Compound & Case & Functional & Remark & Result \\
\hline
clean (100) surface of TiN & reaction [C4H9S]* + TiI4 → I* + [C4H9S]TiI3* at a full inhibitor layer of butanethiol (bound by BuSH → C4H9S* + ½ H2; 5.6 per nm²), less one molecule per cell,, 1.78 nm² cell & optB88-vdW//r²SCAN+rVV10 & not checked against measurements; the reference layer relaxed to a lower form; the top is only an upper limit; the top may be a constrained point on the way into the layer; the top of the way in, as none of the reaction's own was located & transition-state energy (relative to the separated reactants) 1.85 eV \\
methylated amorphous SiO2 (a model of SiOCH), with 2.8 Si-CH3 and 1.4 OH per nm², carrying the product of O-H* + Mo(MeCp)(CO)2(NO) → O-Mo(CO)2(NO)* + MeCpH & reaction Mo(CO)2(NO)* + H2 → Mo(CO)(NO)(H2)* + CO, 1.45 nm² cell, gas at 10 Pa & transition-state theory on rev-vdW-DF2//r²SCAN+rVV10 & not checked against measurements; a lower path may exist; one patch of a glass that a learned potential made; the slab may have a lower form & Arrhenius activation energy of the reaction from the adsorbed state (250 °C) 1.88 eV; log10 of the rate constant of the reaction from the adsorbed state in s⁻¹ (250 °C) -5.1; log10 of the reverse rate constant in s⁻¹ (250 °C) 5.8; log10 of the reaction probability per collision (250 °C) -20.4 \\